First-principles data

r2SCAN meta-GGA predicts that CsK2Au3Sb2 in R-3m has a volume of 32 Å^3/atom.